Simulation summary

GGA-PBEsol predicts that Ba-doped polar orthorhombic ZrO₂ (Pca2₁) with Ba on 6.25% of cation sites and charge-compensating vacancies on 3.12% of O sites ((111) film at -2% biaxial strain, one quasi-random Zr30Ba2O62 cell) (remark: not checked against measurements) has a mean static relative permittivity at constant strain of 28.3, an out-of-plane static dielectric constant at fixed strain of 32.1, an ε∞ (mean) of 5.43, an εaa(0) at fixed strain, a being the long axis of 23.0, a static dielectric constant along b at fixed strain of 26.1 and a static dielectric constant along the polar c axis at fixed strain of 35.9.
PBEsol at r2SCAN's lattice predicts that a vacancy of O next to interstitial H in HfZrO4 (space group Pc) (polar orthorhombic phase, Hf and Zr in alternate (001) planes, charge -1, at a 4-fold site of O, C1 symmetry, local vibrational mode: the highest of 2) has a harmonic vibrational frequency of 1549 cm^-1.